First-principles data

B14 Mg1 Y1 (space group Imma, orthorhombic) by r²SCAN => volume 8.1 Å³/atom